Calculated properties

Al₂GaN₂P (space group No. 8) / PET-OMAD-S (machine-learned potential) / V/N: 13.6 Å3/atom
Al₄Ga₃InSb₄As₄ (space group No. 1) / r²SCAN / V/N: 26.6 Å3/atom